At the r2SCAN+rVV10 with HSE06 band edges level, Cr(110) deposited on La-terminated La2SiO5(010) shows an electron Schottky barrier of 2.05 eV.
According to r2SCAN with HSE06 band edges, an YNi/SiGe(110) Schottky contact (remark: this method failed its lab check) has an electron Schottky barrier of 0.60 eV and a hole Schottky barrier of 0.44 eV.
At the r2SCAN+rVV10 with HSE06 band edges level, W(110) on HfO2(100) (polar orthorhombic hafnia structure) shows an electron Schottky barrier of 1.87 eV.
At the r2SCAN+rVV10 with HSE06 band edges level, tetragonal YSi2(103)/orthorhombic InS(010) (remark: this method failed a lab check: a barrier's change between two metals on one substrate) shows an electron Schottky barrier of 0.62 eV and a hole Schottky barrier of 1.27 eV.
At the r2SCAN with HSE06 band edges level, a Nb5Si3/CdZnTe2(001) Schottky contact (remark: this method failed its lab check) shows an electron Schottky barrier of 1.17 eV and a hole Schottky barrier of 0.31 eV.
According to r2SCAN with HSE06 band edges, a Pd/AlP(110) Schottky contact (remark: this method failed a lab check: a barrier's change between two contacts on one III–V crystal; this method failed a lab check: a barrier's change between two nitrides or other such compounds on Si or Ge) has an electron Schottky barrier of 0.88 eV and a hole Schottky barrier of 1.38 eV.
According to r2SCAN+rVV10 with HSE06 band edges, cubic ScAl3(111)/cubic MgRh2O4(111) (remark: this method failed a lab check: a barrier's change between two metals on one substrate) has an electron Schottky barrier of 0.26 eV and a hole Schottky barrier of 2.86 eV.
According to r2SCAN with HSE06 band edges, a Ru2B3/4H-SiC(0001) Schottky contact (remark: this method failed its lab check) has an electron Schottky barrier of 0.00 eV and a hole Schottky barrier of 3.14 eV.